Simulation summary

## Si0.5Ge0.5(100)-(2×1), with one Cl on each dimer atom versus amorphous SiO2 with 4.1 OH per nm², initial uptake of SiH3Cl with no inhibitor, precursor at 10 Pa
transition-state theory on optB88-vdW//r2SCAN+rVV10 (no better than guessing on published processes) results
remark: r2SCAN+rVV10 missed its lab check on sticking probabilities; first steps on ideal surfaces, not a film's selectivity; one patch of a glass that a learned potential made; the limits are for a further step that takes 1 s or no time; the slab has a lower form; this approach missed its lab check on selectivity; uptake on Cl-terminated SiGe may be too low
lower bound on log10 of the ratio of the uptake rate on Cl-terminated SiGe to that on SiO2 at 400 °C: -17.1
lower bound on log10 of the ratio of the uptake rate on Cl-terminated SiGe to that on SiO2 at 500 °C: -16.6
lower bound on log10 of the ratio of the uptake rate on Cl-terminated SiGe to that on SiO2 at 600 °C: -16.2
log10 relative uptake rate on Cl-terminated SiGe vs. SiO2 at 400 °C (upper limit): -4.8
log10 relative uptake rate on Cl-terminated SiGe vs. SiO2 at 500 °C (upper limit): -4.2
log10 relative uptake rate on Cl-terminated SiGe vs. SiO2 at 600 °C (upper limit): -3.7